Simulation summary

Q: What does r2SCAN+rVV10 give for the reaction HfCl4 → HfCl3* + Cl* at a full inhibitor layer of pentanenitrile (bound by BuCN → C5H8N* + ½ H2; 2.5 per nm²), less one molecule per cell, on bare Ru(0001) (1.57 nm² cell) (remark: other bonds change too)?
A: The Bader charge on the reacting Ru atom in the transition state is 0.06 e, the Bader charge on the reacting Hf atom in the transition state is 2.18 e and the Bader charge on the reacting Cl atom in the transition state is -0.58 e.